bare TiN(100) slab, reaction [C4H6O2]H* + RuO4 → [C4H6O2]ORuO2(OH)* at a full inhibitor layer of butanoic acid (bound by nPrCOOH → C4H7O2* + ½ H2; 5.6 per nm²), A = 1.78 nm², P = 10 Pa by transition-state theory on rev-vdW-DF2//r2SCAN+rVV10 (remark: not checked against measurements; an unconfirmed saddle; each molecule is taken to wait as the bound ion; its electronic state is in doubt; the adsorbed precursor is ionized, so this holds only at about one per cell; the product can fall back, so it assumes a further step that takes 1 s; with estimated vibrations) => log10 of the net rate per site in s⁻¹, ignoring competing reactions (150 °C) -7.1, log10 of the net rate per site in s⁻¹, ignoring competing reactions (250 °C) -6.8, log10 of the net rate per site in s⁻¹, ignoring competing reactions (350 °C) -7.8
a-Ta2O5 slab with 4.7 surface OH per nm², reaction O-H* + MoCp2H2 → O-MoH(C5H5)2* + H2 (MoCp2H2 = bis(cyclopentadienyl)dihydridomolybdenum), A = 1.27 nm², P = 10 Pa by transition-state theory on HSE06-D3(BJ)//r2SCAN+rVV10 (remark: r2SCAN+rVV10 missed its lab check on sticking probabilities; a lower path may exist; a structure isn't fully relaxed; one patch of a glass that a learned potential made; the slab has a lower form) => log10 of the net rate per site in s⁻¹, ignoring competing reactions (150 °C) -6.0, log10 of the net rate per site in s⁻¹, ignoring competing reactions (250 °C) -2.5, log10 of the net rate per site in s⁻¹, ignoring competing reactions (350 °C) -1.5, log10 of the net rate per site in s⁻¹, ignoring competing reactions (450 °C) -1.4
a-HfO2 slab with 6.7 surface OH per nm², reaction HfCl4 → HfCl3* + Cl* at a full inhibitor layer of dichlorodimethylsilane (bound by SiMe2Cl2 + H* → SiC2H6Cl* + HCl; 3.3 per nm²), less one molecule per cell,, A = 1.19 nm², P = 10 Pa by transition-state theory on rev-vdW-DF2//r2SCAN+rVV10 (remark: not checked against measurements; an unconfirmed saddle; one patch of a glass that a learned potential made; the product can fall back, so it assumes a further step that takes 1 s; with estimated vibrations) => log10 of the net rate per site in s⁻¹, ignoring competing reactions (150 °C) -7.9, log10 of the net rate per site in s⁻¹, ignoring competing reactions (250 °C) -8.8, log10 of the net rate per site in s⁻¹, ignoring competing reactions (350 °C) -9.6
bare W(110), reaction [C6H6N]* + HfCpCl3 → Cl* + [C6H6N]Hf(C5H5)Cl2* (HfCpCl3 = trichloro(cyclopentadienyl)hafnium) at a full inhibitor layer of aniline (bound by aniline → C6H6N* + ½ H2; 2.7 per nm²), 1.48 nm² cell, gas at 10 Pa by transition-state theory on optB88-vdW//r2SCAN+rVV10 (remark: not checked against measurements; an unconfirmed saddle; the product can fall back, so it assumes a further step that takes 1 s; with estimated vibrations) => log10 of the net rate per site in s⁻¹, ignoring competing reactions (150 °C) -5.0, log10 of the net rate per site in s⁻¹, ignoring competing reactions (250 °C) -6.9, log10 of the net rate per site in s⁻¹, ignoring competing reactions (350 °C) -8.1
amorphous SiO2 with 4.1 OH per nm², reaction RuCpEt(CO)2 → Ru(C5H5)Et(CO)* + CO (RuCpEt(CO)2 = dicarbonyl(cyclopentadienyl)(ethyl)ruthenium) at a full inhibitor layer of bis(dimethylamino)dimethylsilane (bound by SiMe2(NMe2)2 + H* → SiC4H12N* + C2H7N; 2.1 per nm²), 1.45 nm² cell, gas at 10 Pa by transition-state theory on ωB97M-V//r2SCAN+rVV10 (remark: not checked against measurements; from a constrained structure, not a true saddle; one patch of a glass that a learned potential made; the slab has a lower form; with estimated vibrations) => log10 of the net rate per site in s⁻¹, ignoring competing reactions (150 °C) -20.2, log10 of the net rate per site in s⁻¹, ignoring competing reactions (250 °C) -16.5, log10 of the net rate per site in s⁻¹, ignoring competing reactions (350 °C) -14.0
2×1 reconstruction of the Si0.5Ge0.5 (100) surface terminated with one hydrogen per dimerized atom, reaction Si-H* + Hf(NEtMe)4 → Si-Hf(NEtMe)3* + HNEtMe (Hf(NEtMe)4 = tetrakis(ethylmethylamido)hafnium), A = 1.22 nm², P = 10 Pa by transition-state theory on rev-vdW-DF2//r2SCAN+rVV10 (remark: this method missed its lab check on sticking probabilities; crowded by its periodic images; one random arrangement of the alloy; with estimated vibrations) => log10 of the net rate per site in s⁻¹, ignoring competing reactions (150 °C) -2.4, log10 of the net rate per site in s⁻¹, ignoring competing reactions (250 °C) -2.8, log10 of the net rate per site in s⁻¹, ignoring competing reactions (350 °C) -3.0, log10 of the net rate per site in s⁻¹, ignoring competing reactions (450 °C) -3.2
pristine Ru(0001), reaction Ni(dmap)2 → Ni(dmap)* + dmap* (Ni(dmap)2 = bis(1-dimethylamino-2-propoxo)nickel), A = 1.57 nm², P = 10 Pa by transition-state theory on optB88-vdW//r2SCAN+rVV10 (remark: r2SCAN+rVV10 missed its lab check on sticking probabilities; the adsorbed molecule has a nearly broken bond; the saddle may be that of another motion) => log10 of the net rate per site in s⁻¹, ignoring competing reactions (150 °C) 4.2, log10 of the net rate per site in s⁻¹, ignoring competing reactions (250 °C) 4.2, log10 of the net rate per site in s⁻¹, ignoring competing reactions (350 °C) 4.1, log10 of the net rate per site in s⁻¹, ignoring competing reactions (450 °C) 4.1
a-Al2O3 slab with 7.2 surface OH per nm², reaction C8H11O3Si* + H2 → C8H12O3Si + H* at a full inhibitor layer of trimethoxy(phenyl)silane (bound by SiPh(OMe)3 + H* → SiC8H11O2* + CH4O; 1.8 per nm²), A = 1.11 nm², P = 10 Pa by transition-state theory on r2SCAN+rVV10 (remark: this method missed its lab check on layers' densities and losses; crowded by its periodic images; one patch of a glass that a learned potential made; other bonds change too; the slab has a lower form; with estimated vibrations) => log10 of the net rate per site in s⁻¹, ignoring competing reactions (150 °C) -26.5, log10 of the net rate per site in s⁻¹, ignoring competing reactions (250 °C) -19.7, log10 of the net rate per site in s⁻¹, ignoring competing reactions (350 °C) -15.1, log10 of the net rate per site in s⁻¹, ignoring competing reactions (450 °C) -11.8